DFT results

Within PBEsol+DMFT, FeSeO in P21/c (+1.2% (100) biaxial strain) (remark: doubtful: the run may have ended in a false, metastable or unconverged electronic or spin state) is found to have a largest persistent d-electron local moment in the paramagnet of 0.595 Bohr magnetons and a largest instantaneous d-shell magnetic moment of 1.502 Bohr magnetons. ZnLi3Ni8Ge4 in I4/mmm was studied in MACE-MPA-0 (machine-learned potential), where its atomic volume equals 12.0 Å³/atom. CaB2Se4 in I4/m was studied in rVV10 (remark: doubtful: it includes the strain energy of another functional's geometry), where its heat of formation equals -0.54 eV/atom. Within GGA-PBEsol, Ba2In6Cd in P-3m1 is found to have a heat of formation of -0.39 eV/atom. Rh4MoTi5 in P4/mmm was studied in r2SCAN+rVV10 (remark: doubtful: it includes the strain energy of another functional's geometry), where its heat of formation equals -0.71 eV/atom. Ni5PtPdCo2 in P-1 (P-1 configuration, 100% heteroatomic pairs) was studied in PET-OMat-S (machine-learned potential), where its compression modulus equals 182 GPa. Within PET-OMat-S (machine-learned potential), SnRu2Y3 in P4/mmm is found to have a lowest q = 0 optical phonon frequency ν_opt (minus sign if imaginary) of 64.68 1/cm. Within r²SCAN, ZrMo3 in Immm is found to have a mean density of states in a window of roughly ±0.2 eV centred on EF of 0.598 states/eV per atom and a Fermi-surface average of vF of 5.974 10⁵ m/s. InAuPdZr in F-43m (+2% (111) biaxial strain) was studied in GGA-PBEsol, where its mean density of states in a window of roughly ±0.2 eV centred on EF equals 0.452 states/eV per atom, its Fermi-surface average of vF equals 5.645 10⁵ m/s, its E_strain equals 10.85 meV per atom and its half-trace of the in-plane stress tensor (compression negative) equals 4.851 GPa. GeSSe in P63mc was studied in revPBE0, where its theoretical bandgap equals 1.34 eV. Within GGA-PBEsol, CsHBr2 in I4/mcm (+0.75% shear deformation between [110] and [001]) is found to have an effective mass of electrons of 0.35 mₑ. Within HSE, CoNi2Ga in P4/mmm (-3% biaxial strain in the (001) plane) is found to have a theoretical bandgap of 0.00 eV.